DFT results

CaGeTe2 (R-3m), temperature: 300 by Boltzmann equation in r2SCAN → average relative linewidth ⟨Γ/ω⟩ at 300 K from the r2SCAN phonon Boltzmann equation 26.50 %
ordered HgTe0.8Se0.2 (R3m) by Boltzmann equation in r2SCAN+rVV10 → average relative linewidth ⟨Γ/ω⟩ at 300 K from the r2SCAN phonon Boltzmann equation 14.65 %
Al4Fe2O9 (P-3c1), temperature: 300 by Boltzmann equation in r2SCAN → average relative linewidth ⟨Γ/ω⟩ at 300 K from the r2SCAN phonon Boltzmann equation 1.29 %, Wigner coherence term as a fraction of the total lattice thermal conductivity at 300 K (r2SCAN, Boltzmann transport) 5.99 %
ordered Hf0.875Zr0.125O2 (P-1) by Boltzmann equation in r2SCAN → average relative linewidth ⟨Γ/ω⟩ at 300 K from the r2SCAN phonon Boltzmann equation 1.43 %